Q: What does r²SCAN+rVV10 give for H2O on α-cristobalite SiO2(101) with 4.9 single silanols per nm² (non-dissociative adsorption, θ = 0.61 nm⁻²)?
A: The shortest O-H···O hydrogen bond length, from the adsorbate's H to the acceptor is 1.80 Å and the largest change in O-H bond length on adsorption is 0.021 Å.

Task: estimate the transition-state theory on HSE06-D3(BJ)//r²SCAN+rVV10 result for BCl3 adsorbed on H-capped silicon (100)-(2×1) surface, one H on each atom of the dimers (in-plane cell area 1.18 nm²) (remark: not checked against measurements).
Answer: decadic logarithm of the molecular desorption rate constant in s⁻¹ at 150 °C 12.4 and decadic logarithm of the molecular desorption rate constant in s⁻¹ at 250 °C 13.0

Task: estimate the RPBE-D3//r²SCAN+rVV10 result for HCl adsorbed on fluorinated wurtzite ZnO(10-10), with 11.9 F per nm² (coverage 0.75 per nm², intact) (remark: not checked against measurements; the surface is metastable, as it has a lower form; at best metastable, as a reacted form is lower in r2SCAN+rVV10).
Answer: adsorption energy, negative when adsorption is favourable -0.24 eV

Task: estimate the r²SCAN on HSE06 geometries result for La on Al's site in α-Al2O3 in R-3c (charge +2, spin 1, about C1 symmetry, nucleus: Al with 6 O at 1.78 to 2.07 Å, 2.0 Å from the atom with the most spin, mean of 2 alike) (remark: the isotropic part lacks core polarization).
Answer: isotropic component of the aluminum-27 hyperfine interaction -5.86 MHz and ²⁷Al anisotropic hyperfine constant b (A∥ = a + 2b) -0.28 MHz

Task: estimate the HSE06-D3//r²SCAN+rVV10 result for acetylacetone (enol) adsorbed on bare rutile SnO2(110) (coverage 0.78 per nm², reacted: split into C5H7O2 (on Sn) and H (on O), 1 O-H bond opened) (remark: depends on the slab's thickness; other products may be lower).
Answer: energy of reactive adsorption from the gas phase, negative for exothermic adsorption -3.17 eV

Q: What does r2SCAN give for Sb substituting for Si at the (211) twin boundary in C11b MoSi2 (substituting for Si 2.5 Å from the boundary plane, one solute atom per 0.85 nm²) (remark: not checked against measurements)?
A: The solute segregation energy, referenced to a substitutional site in bulk MoSi2 (negative values favour segregation) is -0.32 eV.

Task: estimate the LAK on r²SCAN geometries result for Ge-doped GaAs (F-43m, 6.9×10²⁰ cm⁻³, 3.12% of As sites substituted) (periodically repeated neutral dopants, lattice constants fixed at the undoped r2SCAN values, no SOC) (remark: not checked against measurements).
Answer: Fermi-surface band velocity as a fraction of the undoped band's, corrected for folding by the dopant superlattice 1.01, spectral weight of the unfolded band at the Fermi surface 86 %, Ge band character at E_F 7.9 % and host band weight on the substitution site before doping (at the Fermi surface) 2.2 %

Task: estimate the r2SCAN result for a Ga atom (bonded to 5 O at 1.90 to 2.00 Å) in amorphous InGaZnO4 quenched at 270 K/ps (pristine structure from quench run 8) (remark: such values missed their lab check; a learned potential made the glass).
Answer: ⁷¹Ga quadrupole coupling C_Q (eQV_zz/h) 16.0 MHz and η (EFG) 0.40

Task: estimate the rev-vdW-DF2//r²SCAN+rVV10 result for the reaction O-H* + Mo(NtBu)2(NMe2)2 → O-Mo(NtBu)2(NMe2)* + HNMe2 (Mo(NtBu)2(NMe2)2 = bis(tert-butylimido)bis(dimethylamido)molybdenum) on hydroxylated monoclinic ZrO2(-111) with 4.5 bridging OH nm⁻² (in-plane cell area 1.33 nm²) (remark: not checked against measurements).
Answer: ΔE_rxn (separated reactants → adsorbed products) -1.15 eV, reaction energy including product desorption, relative to the separated reactants -1.06 eV and E_des of the gaseous product 0.08 eV

Q: What does r2SCAN give for an O atom (bonded to 2 In, 1 Ga and 1 Zn at 2.05 to 2.13 Å) in amorphous indium gallium zinc oxide with an atomic ratio of In:Ga:Zn = 5:1:3 (pristine structure from quench run 3) (remark: such values missed their lab check; a learned potential made the glass)?
A: The C_Q(¹⁷O) is 2.72 MHz and the η (EFG) is 0.83.

Task: estimate the rev-vdW-DF2 on r²SCAN+rVV10 geometries result for the reaction Zn-O + H2O → Zn-OH + H-O of one molecule with one Zn-O bond in non-crystalline Zn2SiO4 (reaction at one typical 1.96 Å bond, where the attacked Zn has 4 O ligands and the departing O binds 1 Si and 2 Zn at 113° and 121° to that bond) (remark: the same calculation in r2SCAN+rVV10 missed its lab check on reaction energies; a learned potential made the glass; other bonds change too; the search is unsure in glasses with a metal).
Answer: reaction energy ΔE referenced to the isolated molecule and the bare glass, negative if favorable 0.39 eV

Task: estimate the HSE06-D3(BJ)//r²SCAN+rVV10 result for a neutral B atom on C's site in H-saturated 4H-SiC(11-20) (in-plane supercell area 1.07 nm²) (remark: r2SCAN+rVV10 missed its lab check).
Answer: segregation energy from the fifth atomic layer to the top atomic layer (negative if favourable) -0.30 eV, segregation energy from the fifth atomic layer to the second atomic layer (negative if favourable) -0.09 eV, segregation energy E_seg in the third atomic layer relative to the fifth (negative if favourable) -0.03 eV, segregation energy from the fifth atomic layer to the fourth atomic layer (negative if favourable) -0.03 eV and segregation energy from the fifth atomic layer to the top atomic layer, with that site's H gone to the gas as ½ H2 (negative if favourable) 0.17 eV